First-principles data

We ran LDA on Ti₆InSn (Pmm2) (m/n superlattice, m = 1, n = 1) and found that its calculated electronic band gap is 0.00 eV. When ZrRu₂Si₂ (I4/mmm) is calculated with HSE06, the calculated electronic band gap is 0.00 eV. We ran HSE06 on Li₂MnCl₄ (Cmmm) and found that its calculated electronic band gap is 4.70 eV. We ran HSE06 on Sc₆Ru₄FeCo (P4/mmm) (m/n superlattice, m = 2, n = 2) and found that its calculated electronic band gap is 0.00 eV. When HfZrI₄Cl₂ (C2) (m/n superlattice, m = 1, n = 1) is calculated with optPBE-vdW, the calculated electronic band gap is 0.00 eV. When manganese monoboride (I4₁/amd) is calculated with PBEsol, the calculated electronic band gap is 0.00 eV. As measured, MnB (Pnma) has a band gap of 0 eV (a metal, no gap). We ran PBEsol on ZrTiGe₂O₈ (I4̄m2) (m/n superlattice, m = 1, n = 1) and found that its calculated electronic band gap is 2.86 eV. We ran HSE06 on SnSi₂Ge₂C (Pc) (m/n superlattice, m = 2, n = 2) and found that its calculated electronic band gap is 0.00 eV. We ran DSH on Cu₂AlInBr₈ (C2) (m/n superlattice, m = 1, n = 1) and found that its calculated electronic band gap is 5.08 eV. We ran GLLB-SC on TiSnS₄ (I4̄) (m/n superlattice, m = 1, n = 1) and found that its calculated electronic band gap is 2.07 eV. We ran PBEsol on MgAu2Al (P63/mmc) and found that its calculated electronic band gap is 0.00 eV. We ran mBEEF on Ca2Sn2AsP (P4mm) and found that its calculated electronic band gap is 0.00 eV. When Ba₃PtAu₈ (R3̄m) is calculated with HSE06, the calculated electronic band gap is 0.00 eV. We ran r2SCAN on Pt2AuZn (P4/mmm) and found that its calculated electronic band gap is 0.00 eV. We ran HSE06+D3 on an isolated sheet of MgSnSi₂O₆ and found that its calculated electronic band gap is 4.53 eV. We ran r2SCAN on Y2SeSF2 (P2/m) (1 + 1 superlattice) and found that its calculated electronic band gap is 2.90 eV. When HfZrCu2Ga2 (P-3m1) (1 + 1 superlattice) is calculated with HSE06, the calculated electronic band gap is 0.00 eV. When Ba₂Mg₄CoPt (C2/m) (m/n superlattice, m = 2, n = 2) is calculated with HSE06, the calculated electronic band gap is 0.00 eV. When AgInSeS (R3m) (m/n superlattice, m = 1, n = 1) is calculated with HSE06 (remark: doubtful), the calculated electronic band gap is 0.71 eV. When Ta₂Nb₂FePt (Cmmm) (m/n superlattice, m = 2, n = 2) is calculated with PBEsol, the calculated electronic band gap is 0.00 eV. We ran SCAN on MgCrN₂ (P6₃/mmc) (remark: doubtful: the gap is so narrow that the bands may be crossed or inverted) and found that its calculated electronic band gap is 0.11 eV. We ran HSE06 on CsAuS2 (P4/mbm) and found that its calculated electronic band gap is 2.13 eV. We ran HSEsol on RbGaS₂ (Ama2) and found that its calculated electronic band gap is 3.92 eV. We ran HSE06 on L12 TaCo3 (Pm-3m) and found that its calculated electronic band gap is 0.00 eV.